First-principles data

r²SCAN predicts that hexagonal Ni₂PAs (space group P6̄m2) has a near-Fermi-level density of states (DOS, window half-width ≈ 0.2 eV) of 0.417 states/eV per atom and a Fermi-surface average of vF of 6.228 10⁵ m/s.

PBEsol predicts that a tetragonal CoNiSi₄(101) slab (space group P4/mmm) (12.3 Å thick layer) has a workfunction of 4.9 eV.

PET-MAD-S 1.6 (machine-learned potential) predicts that Si8Ge3C (space group Pm) has a volume of 18 Å³/atom.

r²SCAN+D3(BJ) predicts that a tetragonal CaSrO₄(100) slab (space group I422) (12.1 Å thick layer) has an electron affinity (EA) of 1.0 eV.

PBE gives a rhombohedral Cd₅S₂SeTe₂(112̄0) slab (space group R3m) (6.5 Å thick layer) (remark: doubtful: it includes the strain energy of another functional's geometry) a specific surface energy of 0.2 J/m2.

PBEsol gives Al2PAs (space group R3m) a ΔHf of -0.5 eV/atom.

PBEsol+D3(BJ) gives a rhombohedral IGZO(112̄0) slab (space group R3m) (8.3 Å thick layer) (remark: doubtful: it includes the strain energy of another functional's geometry) a specific surface energy of 1.6 J/m2.

PBE predicts that tetragonal yttrium oxybromide (space group P4/nmm) has a theoretical density of 4.468 g/cm^3, a mean nearest-neighbor separation of 2.556 Å and an average distance between Br and its 18 nearest neighbours of 3.839 Å.

PET-MAD-S 1.6 (machine-learned potential) gives monoclinic Hf₅ZrGa₂N₂ (space group Cm) a bulk elastic modulus of 129 GPa.

PBE predicts that orthorhombic PtNi₅ (space group Pmmm) has a cell parameter a of 2.600 Å, a cell length b of 3.536 Å, a unit-cell parameter c of 7.702 Å, a theoretical density of 11.46 g/cm^3, a mean nearest-neighbor separation of 2.474 Å and a smallest interatomic separation of 2.443 Å.

RPBE gives the (0001) surface of D019 Ti3Sn (space group P63/mmc) (4.7 Å film) a near-Fermi-level density of states (DOS, window half-width ≈ 0.2 eV) of 1.970 states/eV per atom.

MS2 gives trigonal Al₂GaB₃N₃P₃ (space group P31m) a theoretical bandgap of 1.4 eV.